Calculated properties

[HSE06 on r2SCAN+rVV10 geometries] wurtzite AlN with 33.3% Lu on the cation sublattice, (0001) thin film, in-plane biaxial strain -1%, one Al32Lu16N48 quasirandom supercell, homogeneous ferroelectric switching along the path through the planar h-BN-like configuration: calculated band gap (at the transition state) = 2.66 eV
[LDA] an antiparallel bilayer of SnSe2 in AbC AcB stacking, sites lettered from the bottom, anions in capitals (remark: not checked against measurements): calculated band gap = 0.49 eV
[HSE06 on r2SCAN+rVV10 geometries] antipolar orthorhombic ZrO2 (space group Pbca) in which aluminum and gadolinium substitute for 3.12% and 3.12% of the cations, respectively, and 1.56% of the oxygen sites are left empty to compensate, 0 GPa, Zr30AlGdO63 quasirandom supercell, single configuration (remark: not checked against measurements; 4f levels left out): calculated band gap (counting any defect levels) = 5.38 eV
[HSE06 on r2SCAN+rVV10 geometries] BaZrO3 perovskite, epitaxial (001) film, -2% in-plane biaxial strain, I4/mcm symmetry (remark: not checked against measurements): calculated band gap = 4.84 eV
[rev-vdW-DF2 with spin-orbit coupling] a 5-layer stack of InSe in AbbA BccB CaaC AbbA BccB stacking, sites lettered from the bottom, anions in capitals (remark: not checked against measurements): calculated band gap = 0.50 eV
[LDA] rutile TiO2/ZrO2 (100) superlattice, 1 and 1 cation planes in turn, stress-free, space group Cmc21 (remark: not checked against measurements): calculated band gap = 2.54 eV
[HSE06 on r2SCAN+rVV10 geometries] m-phase Hf0.5Zr0.5O2 (P21/c) with a germanium content of 6.25% of all cations, epitaxially strained to the (111) plane of the polar phase at +3% biaxial strain, in its own lowest-energy orientation, single Hf15Zr15Ge2O64 SQS (remark: not checked against measurements): calculated band gap (counting any defect levels) = 5.18 eV
[HSE06 on r2SCAN+rVV10 geometries] polar orthorhombic (space group No. 29) Hf0.5Zr0.5O2 co-substituted with La (6.25% of cation sites) and Si (3.12% of cation sites) plus compensating O-site vacancies (1.56% of O sites), unstressed, a single quasi-random Zr15Hf14La2SiO63 supercell, uniform P reversal in which polar and spacer layers trade places (remark: includes an atom's hop to another site): calculated band gap (at the transition state) = 5.42 eV
[HSE06] monoclinic Hf0.5Zr0.5O2 (P21/c) with Mg on 3.12% of its metal sites, 1.56% of its O sites vacant as charge compensation and an extra 3.12% vacant without it, 0 GPa, Zr16Hf15MgO61 quasirandom supercell, single configuration (remark: not checked against measurements): calculated band gap (counting any defect levels) = 1.60 eV
[LDA] monoclinic (P21/c) Hf0.5Zr0.5O2 with Mg on 3.12% of the cation sites and compensating vacancies on 1.56% of the O sites, stress-free, one quasi-random Zr16Hf15MgO63 cell (remark: not checked against measurements): calculated band gap (counting any defect levels) = 3.73 eV
[HSE06] Hf0.5Zr0.5O2:(Gd,Ta) in the polar Pca2₁ phase, on 3.12% and 3.12% of cation sites respectively, 0 GPa, Hf15Zr15GdTaO64 quasirandom supercell, single configuration (remark: not checked against measurements; 4f levels left out): calculated band gap (counting any defect levels) = 5.39 eV
[HSE06 on r2SCAN+rVV10 geometries] t-phase (P42/nmc) HfO2 with Mo dopants on 6.25% and compensating vacancies on 3.12% of the cation sublattice, 0 GPa, Hf29Mo2O64 quasirandom supercell, single configuration (remark: not checked against measurements; the tetragonal cell is distorted, and is tetragonal only on average): calculated band gap (counting any defect levels) = 3.39 eV